Task: estimate the HSE06 with charged-cell correction result for 10^20 cm⁻³ Al-doped 4H-SiC from growth at 2200 °C and anion share 1.
Answer: thermal ionisation energy of the acceptor 0.213 eV